Simulation summary

formula	symmetry	functional	result
Sc4Se5	#2	r2SCAN+rVV10	formation energy -1.97 eV/atom
La2MnN2	I4/mmm	r²SCAN	formation energy -1.26 eV/atom
Ni3Ga2As	#62	r²SCAN	energy above competing phases 40 meV/atom; states at Fermi level 0.31 per eV per atom
CrGe4	#65	r²SCAN	formation energy 0.07 eV/atom